tungsten carbide (P6̄m2), random substitution of tungsten by copper, 24% of W sites, equivalent to 11.8 per 100 total lattice sites / PBEsol / d_min(Cu–Cu) 2.57 angstrom / minimum Cu–W nearest-neighbor distance 2.69 angstrom / minimum Cu–C nearest-neighbor distance 2.02 angstrom / d_min(W–W) 2.77 angstrom / minimum W–C nearest-neighbor distance 2.04 angstrom / d_min(C–C) 2.43 angstrom